Computed values

Within r2SCAN, the 13 O atoms (those within 4 Å of the defect) at interstitial H (charge -1; as H on metal; nearest metals Zn at 1.8 Å, In at 2.0 Å, Zn at 2.1 Å, Ga at 3.1 Å and Ga at 3.4 Å) in amorphous InGaZnO4 generated with a cooling rate of 3 K/ps (remark: not checked against measurements; a learned potential made the glass; usually not the lowest form at this charge; includes a lasting rearrangement of the glass; without the cell's charged background, about 0.2 eV higher per unit of positive charge) is found to have an average O 1s XPS binding-energy shift (initial-state approximation, referenced to the same atoms without the defect) of -0.12 eV.